First-principles data

## Cs2 Hf1 Te3 (space group Cmcm)
DFT-r2SCAN results
volume: 45.6 Å³/atom

## Ga1 Si1 Te3 (space group P-31m)
r²SCAN+rVV10 results
volume: 29.2 Å³/atom

## In1 Pd1 Y1 (space group P-62m)
DFT-r2SCAN results
volume: 21.8 Å³/atom

## Gd4 S3 Si1 (space group R-3m)
DFT-HSE06 results
calculated band gap: 0.00 eV

## (112)-oriented S1 Te1 Zn2 surface (space group P-4m2)
r²SCAN+rVV10 results
ionization energy: 5.66 eV

## SrCu3Si2 (space group P6/mmm), (20-21) surface
DFT-r2SCAN results
surface energy: 0.81 J/m2

## Ba2ThS6 (space group P42/nmc), (001) surface
r²SCAN+rVV10 results
ionization energy: 5.08 eV

## O6 Sr1 Ta2 (space group Pnma)
DFT-HSE06 results
energy of formation: -3.13 eV/atom

## Y2Th (space group R-3m)
DFT-r2SCAN results
volume: 32.5 Å³/atom

## tetradymite (Bi2Te2S) (space group R-3m)
AMSET without the carriers' screening of phonons (r²SCAN's bands fitted to HSE06's, with spin-orbit coupling) results
Seebeck coefficient with 10¹⁹ holes per cm³ at 600 K by AMSET: 224 μV/K
rate at which polar phonons scatter holes in the pure crystal at 600 K: 126.1 per ps
share of polar phonons in the pure crystal's scattering of holes at 600 K: 90 %

## Ac1 Cd1 In1 (space group C2/m)
DFT-r2SCAN results
volume: 30.1 Å³/atom

## Au2O3 (space group Fdd2), (101) surface
DFT-r2SCAN results
remark: may be polar
surface energy: 0.93 J/m2

## ilmenite-type MgSnO3
the Bethe-Salpeter equation (on r²SCAN's bands) results
binding energy of the lowest singlet exciton by the Bethe-Salpeter equation: 0.356 eV
height of the lowest singlet exciton above the lowest triplet: 54.6 meV
best-polarised oscillator strength of the first bright exciton: 2.1 per nm³
total oscillator strength of the first bright exciton: 1.43 per nm³
separation of the lowest singlet from the first that isn't dark: 0.000 meV
height of the first bright exciton above the lowest singlet: 0.000 meV

## Ge2 Hf2 Zr1 (space group P4/mbm)
r²SCAN, for the best-conducting or the mean polarisation results
remark: above a zero of ε1 at 1.16 eV that is too damped to count
energy of the lowest plasmon for the best-conducting or the mean polarisation: 18.27 eV

## KNd(CO3)2 (space group Pmn21)
PBE0 results
remark: 4f levels left out
calculated band gap: 7.06 eV

## Al1 Be1 Ga1 Te4 (space group I-4)
DFT-r2SCAN results
volume: 29.1 Å³/atom